Calculated properties

TaNbPt$_2$S$_6$Se$_2$ (space group Cm, monoclinic) (-3% equibiaxial strain in (001)) was studied in rMS-RPBEl, where its near-Fermi-level density of states (DOS, window half-width ≈ 0.4 eV) equals 0.371 states/eV per atom.
Within vdW-DF3-opt1, SrZnNiSi$_2$N (space group F222, orthorhombic) is found to have a near-Fermi-level density of states (DOS, window half-width ≈ 0.4 eV) of 0.330 states/eV per atom and an excess enthalpy over a mechanical mixture of I4/mmm SrNi$_2$Si$_2$N and I4/mmm SrZn$_2$Si$_2$N of 18.72 meV per atom.
Pt$_3$Se$_6$S$_2$ (space group P1, triclinic) was studied in r2SCAN, where its near-Fermi-level density of states (DOS, window half-width ≈ 0.4 eV) equals 0.426 states/eV per atom and its frequency of the highest optical mode at Γ in the computed cell equals 303.4 cm-1.
Within vdW-DF2, La$_4$Ga$_2$Si$_3$Ge$_3$ (space group C2, monoclinic) is found to have a near-Fermi-level density of states (DOS, window half-width ≈ 0.4 eV) of 0.499 states/eV per atom and an excess enthalpy over a mechanical mixture of Imm2 La$_2$GaSi$_3$ and Imm2 La$_2$GaGe$_3$ of 9.475 meV per atom.
RuNi$_3$Si$_8$ (space group Pm-3m, cubic) (+0.8% equibiaxial strain in (001)) was studied in HSE06, where its near-Fermi-level density of states (DOS, window half-width ≈ 0.4 eV) equals 0.171 states/eV per atom.
NbMo$_3$Se$_2$Te$_6$ (space group P3m1, trigonal) was studied in TPSS (remark: doubtful: a missing or small moment may come from starting with too little spin, or none), where its near-Fermi-level density of states (DOS, window half-width ≈ 0.4 eV) equals 0.332 states/eV per atom and its largest local magnetic moment (spin contribution) equals 0.002 Bohr magnetons.
orthorhombic BaTiRhP2 (space group F222, orthorhombic) was studied in vdW-DF, where its near-Fermi-level density of states (DOS, window half-width ≈ 0.4 eV) equals 0.521 states/eV per atom.
Within r2SCAN+rVV10, RhSi$_2$ (space group Fm-3m, cubic) is found to have a near-Fermi-level density of states (DOS, window half-width ≈ 0.4 eV) of 0.299 states/eV per atom.
Within PBEsol, Ba$_2$CaRuO$_6$ (space group I4/m, tetragonal) (remark: not the ground state) is found to have a near-Fermi-level density of states (DOS, window half-width ≈ 0.4 eV) of 0.413 states/eV per atom, a spin polarization around the Fermi energy of 58.75 % and a largest local magnetic moment (spin contribution) of 1.005 Bohr magnetons.
Sr$_2$Ni$_2$Ru$_2$Si$_3$Ge (space group C2, monoclinic) was studied in r2SCAN, where its near-Fermi-level density of states (DOS, window half-width ≈ 0.4 eV) equals 0.388 states/eV per atom, its frequency of the highest optical mode at Γ in the computed cell equals 418.0 cm-1 and its excess enthalpy over a mechanical mixture of I-4m2 SrNiRuGe$_2$ and I-4m2 SrNiRuSi$_2$ equals -2.311 meV per atom.
WB$_2$ (space group Cmmm, orthorhombic) was studied in PBEsol, where its near-Fermi-level density of states (DOS, window half-width ≈ 0.4 eV) equals 0.433 states/eV per atom and its frequency of the highest optical mode at Γ in the computed cell equals 859.7 cm-1.
Y$_6$P$_3$TeS$_2$ (space group C2/m, monoclinic) was studied in LDA, where its near-Fermi-level density of states (DOS, window half-width ≈ 0.4 eV) equals 0.317 states/eV per atom.
Within PBEsol, Hf$_2$ZrTi$_3$Nb$_3$Pd$_3$ (space group Cmm2, orthorhombic) is found to have a near-Fermi-level density of states (DOS, window half-width ≈ 0.4 eV) of 0.945 states/eV per atom, a Hill-averaged shear modulus G$_H$ of 54.25 GPa, an E$_{VRH}$ of 145.5 GPa, a frequency of the highest optical mode at Γ in the computed cell of 253.0 cm-1, an excess enthalpy over a mechanical mixture of P4mm HfTiNbPd and P4mm ZrTiNbPd of 0.177 meV per atom and a Poisson's ratio (Voigt–Reuss–Hill average) of 0.341.
Within TM, PtMn (space group P4/mmm, tetragonal) (+2.25% equibiaxial strain in (110)) is found to have a near-Fermi-level density of states (DOS, window half-width ≈ 0.4 eV) of 0.474 states/eV per atom and a largest local magnetic moment (spin contribution) of 3.792 Bohr magnetons. As measured, unstrained PtMn (P4/mmm) has an ordered moment of 4.3 μB (for Mn, neutron diffraction).
Within r2SCAN+D3(BJ)-ATM, AuCaSb (space group F-43m, cubic) is found to have a near-Fermi-level density of states (DOS, window half-width ≈ 0.4 eV) of 0.071 states/eV per atom.
Within WC, Zn9Al2Ga (space group P-1) is found to have a near-Fermi-level density of states (DOS, window half-width ≈ 0.4 eV) of 0.279 states/eV per atom.
SrCa$_3$Ag$_6$In$_2$ (space group R3m, rhombohedral) was studied in r2SCAN, where its near-Fermi-level density of states (DOS, window half-width ≈ 0.4 eV) equals 0.471 states/eV per atom.
SrZn$_2$Si$_2$N (space group Fmmm, orthorhombic) was studied in PBEsol, where its near-Fermi-level density of states (DOS, window half-width ≈ 0.4 eV) equals 0.206 states/eV per atom and its frequency of the highest optical mode at Γ in the computed cell equals 1031 cm-1.
Within r2SCAN, Ti$_3$Ta$_2$NbFe$_3$Ru$_3$ (space group Cmm2, orthorhombic) is found to have a near-Fermi-level density of states (DOS, window half-width ≈ 0.4 eV) of 0.581 states/eV per atom, a spin polarization around the Fermi energy of 43.11 % and a largest local magnetic moment (spin contribution) of 1.728 Bohr magnetons.
Within PBEsol, Sr$_4$Cd$_3$AgIn$_4$ (space group Pm, monoclinic) is found to have a near-Fermi-level density of states (DOS, window half-width ≈ 0.4 eV) of 0.455 states/eV per atom, a Hill-averaged shear modulus G$_H$ of 24.45 GPa, an E$_{VRH}$ of 61.40 GPa, a frequency of the highest optical mode at Γ in the computed cell of 152.4 cm-1, an excess enthalpy over a mechanical mixture of Imm2 SrAgIn and Imm2 SrCdIn of -2.573 meV per atom and a Poisson's ratio (Voigt–Reuss–Hill average) of 0.256.
NiAg4 (space group I4/m) was studied in SCAN, where its near-Fermi-level density of states (DOS, window half-width ≈ 0.4 eV) equals 0.579 states/eV per atom.
La$_2$Cr$_4$SiGe$_3$C$_2$ (space group I4mm, tetragonal) was studied in PBEsol, where its near-Fermi-level density of states (DOS, window half-width ≈ 0.4 eV) equals 0.717 states/eV per atom, its spin polarization around the Fermi energy equals 4.69 % and its largest local magnetic moment (spin contribution) equals 0.445 Bohr magnetons.
Hf3Nb5Ru4 (space group I4/mmm) was studied in HSE06, where its near-Fermi-level density of states (DOS, window half-width ≈ 0.4 eV) equals 0.441 states/eV per atom.
ZnTa$_3$B$_8$ (space group P6/mmm, hexagonal) (with the lattice vectors of MgTa$_3$B$_8$) was studied in r2SCAN+SOC, where its near-Fermi-level density of states (DOS, window half-width ≈ 0.4 eV) equals 0.227 states/eV per atom.
CoGa$_2$ (space group P4/mmm, tetragonal) was studied in LDA, where its near-Fermi-level density of states (DOS, window half-width ≈ 0.4 eV) equals 0.511 states/eV per atom.
Ta$_2$C (space group P-31m, trigonal) was studied in HSE06, where its near-Fermi-level density of states (DOS, window half-width ≈ 0.4 eV) equals 0.285 states/eV per atom and its frequency of the highest optical mode at Γ in the computed cell equals 702.4 cm-1.
Within rev-vdW-DF2, Mg2PtAuGa (space group C2/c) is found to have a near-Fermi-level density of states (DOS, window half-width ≈ 0.4 eV) of 0.313 states/eV per atom.
Within r2SCAN, Zr$_2$NiAl$_8$ (space group P4/mmm, tetragonal) is found to have a near-Fermi-level density of states (DOS, window half-width ≈ 0.4 eV) of 0.356 states/eV per atom.
Within r2SCAN, Hf$_2$ZrCrN$_2$ (space group Amm2, orthorhombic) is found to have a near-Fermi-level density of states (DOS, window half-width ≈ 0.4 eV) of 0.490 states/eV per atom, a spin polarization around the Fermi energy of 15.97 %, a frequency of the highest optical mode at Γ in the computed cell of 561.0 cm-1 and a largest local magnetic moment (spin contribution) of 2.202 Bohr magnetons.
Within HSEsol, V10CoNi (space group C2/m) is found to have a near-Fermi-level density of states (DOS, window half-width ≈ 0.4 eV) of 0.756 states/eV per atom.
Within PBEsol, Ta$_2$W$_2$Cu (space group I4/mmm, tetragonal) is found to have a near-Fermi-level density of states (DOS, window half-width ≈ 0.4 eV) of 0.657 states/eV per atom and a frequency of the highest optical mode at Γ in the computed cell of 212.3 cm-1.
ScPd$_2$Zn$_3$ (space group P4mm, tetragonal) was studied in N12, where its near-Fermi-level density of states (DOS, window half-width ≈ 0.4 eV) equals 0.462 states/eV per atom.